{"formula": "Mn2Fe3Co2", "sg": "Cm, monoclinic", "xc": "GGA-PBEsol", "net magnetization [μ_B/atom]": 1.70}
{"formula": "V3S2Te4", "sg": "P3m1, trigonal", "case": "ferromagnetically ordered", "xc": "rev-vdW-DF2", "net magnetization [μ_B/atom]": 0.23}
{"formula": "K2FeRuO6", "sg": "R3m, rhombohedral", "case": "-1.5% strain applied along the [0001] axis", "xc": "OFR2", "net magnetization [μ_B/atom]": 0.16}
{"formula": "Ca2NiO3F", "sg": "P4/nmm, tetragonal", "case": "fixed Sr2NiO3F cell", "xc": "r²SCAN+rVV10", "net magnetization [μ_B/atom]": 0.14}
{"formula": "L12 TmIn3", "xc": "HSE", "net magnetization [μ_B/atom]": 0.25}
{"formula": "SrVS3", "sg": "Pm-3m, cubic", "case": "fixed SrSiS3 cell", "xc": "GGA-PBEsol", "net magnetization [μ_B/atom]": 0.03}
{"formula": "MgInVCl6", "sg": "P312, trigonal", "xc": "MS-B86bl", "net magnetization [μ_B/atom]": 0.22}
{"formula": "Fe4Pt5Ni", "sg": "P4/mmm", "case": "at 1.5 GPa", "xc": "DFT-LDA", "net magnetization [μ_B/atom]": 1.33}
{"formula": "FePt", "sg": "Amm2, orthorhombic", "xc": "GGA-PBEsol", "net magnetization [μ_B/atom]": 1.58, "experiment": "FePt (L1_0, P4/mmm): saturation moment per atom = 1.7 μB (approximate value, magnetometry)"}
{"formula": "MgHf2Ni9", "sg": "P4/mmm, tetragonal", "case": "(001) biaxial strain, ε = +2.4%", "xc": "BEEF-vdW", "net magnetization [μ_B/atom]": 0.07}
{"formula": "B2 TiAu", "sg": "Pm-3m", "case": "at 7.5 GPa", "xc": "HSEsol", "remark": "doubtful", "net magnetization [μ_B/atom]": 0.67}
{"formula": "UAgP2", "sg": "I4/mmm", "xc": "DFT-LDA", "net magnetization [μ_B/atom]": 0.27}
{"formula": "Ag2MnSiS4", "sg": "I-42m, tetragonal", "case": "up-up-down magnetic order", "xc": "DFT-LDA", "net magnetization [μ_B/atom]": 0.21}
{"formula": "EuCu", "sg": "P63/mmc", "xc": "PBEsol+SOC", "net magnetization [μ_B/atom]": 3.61}
{"formula": "rhombohedral BiFeO3", "xc": "HSE", "net magnetization [μ_B/atom]": 0.00, "experiment": "BiFeO3 (perovskite): saturation moment per atom = 0.01 μB (in a saturating field, 5 K, weak ferromagnetism of canted antiferromagnet, epitaxial film, SQUID magnetometry)"}
{"formula": "Mn2Co4AlGe", "sg": "P4/mmm, tetragonal", "xc": "WC", "net magnetization [μ_B/atom]": 1.13}
{"formula": "Fe3Ir8", "sg": "C2/m, monoclinic", "case": "+3.38% shear, axes [001] and [010]", "xc": "HSE", "net magnetization [μ_B/atom]": 0.96}
{"formula": "ScTi2NbO7", "sg": "Cmcm, orthorhombic", "case": "fixed Lu2ScNbO7 cell", "xc": "optPBE-vdW", "net magnetization [μ_B/atom]": 0.18}
{"formula": "Mg6MnAs2", "sg": "P3", "xc": "r²SCAN", "net magnetization [μ_B/atom]": 0.42}
{"formula": "Nb2MnAu9", "sg": "P4/mmm, tetragonal", "xc": "r²SCAN", "net magnetization [μ_B/atom]": 0.78}
{"formula": "Ca2CoAlO6", "sg": "C2/m", "xc": "GGA-PBEsol", "net magnetization [μ_B/atom]": 0.20}
{"formula": "Cu3As2O8", "sg": "P-1, triclinic", "xc": "HSE", "remark": "not the ground state", "net magnetization [μ_B/atom]": 0.23}
{"formula": "CrIrPd6", "sg": "P4/mmm, tetragonal", "xc": "r²SCAN-L", "remark": "doubtful", "net magnetization [μ_B/atom]": 0.21}
{"formula": "MnBi2S4", "sg": "C2/m, monoclinic", "case": "ferromagnetically ordered", "xc": "GGA-PBEsol", "net magnetization [μ_B/atom]": 0.71}